Simulation summary

Bi3Sc4Se (Cmmm, no. 65) / r2SCAN+rVV10 / Re(ε) at 633 nm 7.9 / imaginary part of the dielectric function at 633 nm 13
ReNd2C2 (Pnma, no. 62) / r2SCAN / Re(ε) at 633 nm 4.0 / imaginary part of the dielectric function at 633 nm 15
Rh2RuHfB (P4/mmm, no. 123) / r2SCAN / Re(ε) at 633 nm 11 / imaginary part of the dielectric function at 633 nm 21
Au2Pd3Ca8 (Cmmm, no. 65) / r2SCAN / Re(ε) at 633 nm -11 / imaginary part of the dielectric function at 633 nm 10
CoFe2 (Cmmm, no. 65) / r2SCAN / Re(ε) at 633 nm -2.9 / imaginary part of the dielectric function at 633 nm 19
Sn2Mg4La (P42/mnm, no. 136) / r2SCAN / Re(ε) at 633 nm -3.2 / imaginary part of the dielectric function at 633 nm 23
Pd3MgY3 (Cmcm, no. 63) / r2SCAN / Re(ε) at 633 nm -7.9 / imaginary part of the dielectric function at 633 nm 12
In4Rh2La3 (P-6, no. 174) / r2SCAN / Re(ε) at 633 nm 2.3 / imaginary part of the dielectric function at 633 nm 24
Sc6P3Se2S (C2/m, no. 12) / r2SCAN / Re(ε) at 633 nm 5.1 / imaginary part of the dielectric function at 633 nm 4.8
AlIrLa (Pbcm, no. 57) / r2SCAN / Re(ε) at 633 nm 6.4 / imaginary part of the dielectric function at 633 nm 25
In2Cu2PtPdZr2 (P-4m2, no. 115) / r2SCAN / Re(ε) at 633 nm 1.2 / imaginary part of the dielectric function at 633 nm 15
Ga4Au3RhSr2 (P-4m2, no. 115) / r2SCAN / Re(ε) at 633 nm -12 / imaginary part of the dielectric function at 633 nm 16
IrMo3Nb4 (Pmmm, no. 47) / r2SCAN / Re(ε) at 633 nm -11 / imaginary part of the dielectric function at 633 nm 36
BaSrAu10 (Pmmm) / r2SCAN / Re(ε) at 633 nm -4.1 / imaginary part of the dielectric function at 633 nm 10
Ir2Y (P63/mmc, no. 194) / r2SCAN / Re(ε) at 633 nm -0.43 / imaginary part of the dielectric function at 633 nm 36
Al4Ca3Si6 (P-3m1, no. 164) / r2SCAN / Re(ε) at 633 nm 17 / imaginary part of the dielectric function at 633 nm 11
LaRh3Si7 (R-3c) / r2SCAN / Re(ε) at 633 nm 17 / imaginary part of the dielectric function at 633 nm 18
Pt2SrGeSi (P4/nmm, no. 129) / r2SCAN / Re(ε) at 633 nm -7.6 / imaginary part of the dielectric function at 633 nm 13
Ga4NiMg (Cmcm, no. 63) / r2SCAN / Re(ε) at 633 nm -12 / imaginary part of the dielectric function at 633 nm 37
BaAg3Al5 (Cmcm) / r2SCAN / Re(ε) at 633 nm -1.8 / imaginary part of the dielectric function at 633 nm 25
PtRh6Ba3B2 (R-3m, no. 166) / r2SCAN / Re(ε) at 633 nm -1.6 / imaginary part of the dielectric function at 633 nm 14
ZnNiY (Pnma, no. 62) / r2SCAN / Re(ε) at 633 nm -3.9 / imaginary part of the dielectric function at 633 nm 20
TiSc2N3 (I4/mmm, no. 139) / r2SCAN / Re(ε) at 633 nm 3.6 / imaginary part of the dielectric function at 633 nm 1.6
La2MgIr3Al4 (P-4m2) / r2SCAN / Re(ε) at 633 nm -2.2 / imaginary part of the dielectric function at 633 nm 18